Q: What does r²SCAN shifted to the HSE06 gap give for CrRa2N3 (P-1, #2)?
A: The refractive index at 589 nm (at 11° from a) is 2.50, the refractive index at 589 nm (at 40° from b) is 2.88 and the refractive index at 589 nm (at 43° from c) is 3.03.

Task: estimate the r2SCAN meta-GGA result for ordered Hf0.5Ti0.5 (Cmcm, #63).
Answer: plasma frequency 3.18 eV, rms Fermi velocity 2.97 ×10⁵ m/s, resistivity times mean free path 15.3 ×10⁻¹⁶ Ω m², lowest plasma frequency 3.08 eV, highest plasma frequency 3.25 eV and resistivity times mean free path along best axis 14.3 ×10⁻¹⁶ Ω m²

Task: estimate the r2SCAN meta-GGA result for Al3MgSc6 (P21/m, #11).
Answer: states at the Fermi level per eV per atom of its element (Sc 3d) 1.00 and states at the Fermi level per eV per atom of its element (Al 3p) 0.28

Q: What does r2SCAN meta-GGA give for IrCrCaO6 (P-31c, #163)?
A: The net moment is 0.00 μB/atom.

Q: What does r²SCAN+rVV10 give for SrC4O4·3H2O (P-1, #2)?
A: The shear modulus is 14.9 GPa, the Young's modulus is 40.2 GPa, the Poisson ratio is 0.35, the density is 2.41 g/cm³, the hydrostatic bulk modulus is 40.2 GPa and the universal anisotropy index is 3.4.

Task: estimate the r2SCAN meta-GGA result for ordered Mg0.5Zn0.5Zr (Cm, #8).
Answer: states at the Fermi level 0.80 per eV per atom

Task: estimate the r2SCAN meta-GGA result for Sn3AgRh4Sr2 (P-4m2, #115).
Answer: states at the Fermi level 0.40 per eV per atom

Task: estimate the r2SCAN meta-GGA result for GaTaZr (Fmmm, #69).
Answer: interband ε2 (3 eV) 16 and interband ε2 (5 eV) 9.1

Task: estimate the r²SCAN+rVV10 result for C14H12BrClOS (P1, #1).
Answer: electron mass (at 7° from c) 7.4 m_e and electron mass (at 21° from [1−10]) 12 m_e

Q: What does r2SCAN meta-GGA give for Hf2Ti3Cu2 (R3m)?
A: The net moment is 0.00 μB/atom.

Task: estimate the r2SCAN meta-GGA result for Ti2AlCs3O7 (C2/c, #15).
Answer: mean electron mass 23.00 m_e

Q: What does r2SCAN meta-GGA give for IrRhFeSc (F-43m, #216)?
A: The permittivity at 633 nm (ε1) is -0.69 and the permittivity at 633 nm (ε2) is 24.

Q: What does r2SCAN meta-GGA give for Y2Ga2Al (C2/m)?
A: The volume is 21.7 Å³/atom.

Q: What does r2SCAN meta-GGA give for Co2La8Sr (C2/m, #12)?
A: The mean Bader charge (Sr) is 0.89 e, the mean Bader charge (La) is 0.33 e and the mean Bader charge (Co) is -1.74 e.

Q: What does r2SCAN meta-GGA give for CaSrSiS4 (P21/m, #11)?
A: The volume is 23.5 Å³/atom.

Task: estimate the r2SCAN meta-GGA result for FeHf6Se2 (P-62m, #189).
Answer: bulk modulus 136 GPa

Task: estimate the r²SCAN+U result for NiZr4P6O24 (Pc, #7).
Answer: field gradient Vzz (Ni) -7.65 ×10²¹ V/m², field gradient's asymmetry (Ni) 0.35, quadrupole coupling size (Ni) 30.0 MHz and highest NQR line (Ni) 15.3 MHz

Task: estimate the r2SCAN meta-GGA result for TlTh2 (I4/mcm, #140).
Answer: plasma frequency 3.39 eV, rms Fermi velocity 4.11 ×10⁵ m/s, resistivity times mean free path 18.7 ×10⁻¹⁶ Ω m², lowest plasma frequency 3.07 eV, highest plasma frequency 3.94 eV and resistivity times mean free path along best axis 14.0 ×10⁻¹⁶ Ω m²

Task: estimate the r2SCAN meta-GGA result for Ga3ZnRh4La2 (P-4m2, #115).
Answer: resistivity times mean free path along worst axis 31.7 ×10⁻¹⁶ Ω m²

Q: What does r2SCAN meta-GGA give for Co2CaAsN (Cmcm, #63)?
A: The log moment slope with log volume is 2.26 and the hydrostatic bulk modulus is 111 GPa.

Q: What does r2SCAN meta-GGA give for MnNiTe6 (R-3, #148)?
A: The largest spin moment within a sphere is 3.69 μB.

Q: What does r²SCAN+rVV10 give for Np2MgK2Se6 (C2/m, #12)?
A: The net moment is 0.00 μB/atom.

Q: What does r2SCAN meta-GGA give for GaIn2Sr4 (R-3m, #166)?
A: The calculated band gap is 0.00 eV.

Task: estimate the r²SCAN+rVV10 result for NpY3Tl3Se8 (R-3m, #166).
Answer: electron density of states mass 6.9 m_e, effective density of conduction states at 300 K 4.6e+20 per cm³, distance to the next conduction band of its spin 0.01 eV, hole mass 0.37 m_e, hole density of states mass 0.40 m_e and effective density of valence states at 300 K 6.4e+18 per cm³

Q: What does r²SCAN shifted to the HSE06 gap give for MgCu2SiSe2S2 (C2, #5)?
A: The refractive index at long wavelengths is 2.48, the electronic permittivity is 6.16, the refractive index at 589 nm is 2.65, the birefringence at long wavelengths is 0.083, the birefringence at 589 nm is 0.110 and the onset of direct absorption at 1 per μm is 2.58 eV.

Task: estimate the r2SCAN meta-GGA result for PtNbTa (Fmm2, #42).
Answer: states at Fermi level with spin-orbit coupling 0.78 per eV per atom and cohesive energy with spin-orbit coupling 6.80 eV/atom

Task: estimate the r2SCAN meta-GGA result for KCmW2O8 (C2/c).
Answer: energy above hull 0.0 meV/atom, cohesive energy 6.32 eV/atom, density 7.88 g/cm³, net moment 0.00 μB per formula unit and formation energy with spin-orbit coupling -2.696 eV/atom

Task: estimate the r2SCAN meta-GGA result for CuZnS2O8 (P21/c, #14).
Answer: bulk over shear modulus 1.81, longitudinal sound speed 5.64 km/s, transverse sound speed 3.18 km/s, mean sound speed 3.54 km/s, Debye temperature 467 K and minimum lattice thermal conductivity 1.3 W/(m K)

Task: estimate the r2SCAN meta-GGA result for KAuH (C2/m).
Answer: mean Bader basin volume (K) 22.2 Å³, mean Bader basin volume (Au) 37.5 Å³ and mean Bader basin volume (H) 11.5 Å³

Q: What does r²SCAN+U give for YCu3Pd4O12 (Im-3)?
A: The interband ε2 (0.5 eV) is 4.6, the interband ε2 (0.75 eV) is 0.52, the interband ε2 (1 eV) is 1.5, the interband ε2 (1.25 eV) is 6.2, the interband ε2 (1.5 eV) is 9.2 and the interband ε2 (2 eV) is 10.

Task: estimate the r2SCAN meta-GGA result for Ba4NiZn3 (Pmm2).
Answer: mean Bader charge (Ba) 0.98 e, mean Bader charge (Ni) -1.14 e and mean Bader charge (Zn) -0.92 e

Q: What does r2SCAN meta-GGA give for Cu4Y4K2Se9 (C2/m, #12)?
A: The distance to the next valence band is 0.02 eV.